compound & symmetry & case & functional & remark & result \\
\hline
Zr$_3$GeO$_8$ & I$\bar{4}$2m, tetragonal & (105) facet & DFT-r2SCAN & - & surface energy 1.57 J m-2 \\
Heusler Rh$_2$CuSn & Fm$\bar{3}$m, cubic & - & DFT-r2SCAN & - & net magnetic moment μ 0.00 μB per atom \\
Ti$_5$Al$_2$ & C2/m, monoclinic & (010) facet & DFT-r2SCAN & - & surface energy 1.92 J m-2 \\
Zr$_{63}$Ru & Im$\bar{3}$m, cubic & - & DFT-r2SCAN & - & cell volume per atom 23.0 Å³/atom \\
CsNdCuTe$_3$ & Cmcm, orthorhombic & (010) facet & DFT-r2SCAN & - & surface energy 0.20 J m-2 \\
Zr4Ni3Ir & Pmm2 & - & DFT-r2SCAN & - & bulk modulus K 156 GPa \\
Ta$_5$Nb$_5$W$_2$ & C2/m, monoclinic & - & DFT-r2SCAN & - & cell volume per atom 17.6 Å³/atom \\
InGa$_3$N$_4$ & P$\bar{4}$3m, cubic & (210) facet & DFT-r2SCAN & may be polar & surface energy 2.26 J m-2 \\